DFT results

formula	system	method	remark	forward barrier Ea,fwd, referenced to the adsorbed reactant [eV]	apparent activation barrier, referenced to the gas-phase reactant [eV]
the reaction cyclo[CH2CH2CH2CH2CHCH]* → cyclo[CH2CH2CH2CHCHCH]* + H* on Mo(110)	-	rev-vdW-DF2	this method missed its lab check	0.21	-1.53
reaction Ru(CH2CHCHCH2)(PhEt)* → Ru(CH2CHCHCH2)* + PhEt* on Ru(10-15)	PhEt: ethylbenzene	r²SCAN+rVV10//rev-vdW-DF2	the same calculation in rev-vdW-DF2 missed its lab check; the path may rise further; only an estimate, as no saddle converged	0.12	-4.96